Calculated properties

crystal, case, functional, remark, number of Bader electrons that the electrode gains from the defect, "length of the N atom's shortest bond, to N [Å]", Bader charge of the N atom [e]
interstitial N in a stack of amorphous ZrO2 between TiN(001) electrodes with 5.2 more O per nm², "0.9 Å from the electrode's outer plane at interface 1, 8.6×10¹³ per cm²", r2SCAN meta-GGA, one site in one model, -0.94, 1.400, -1.01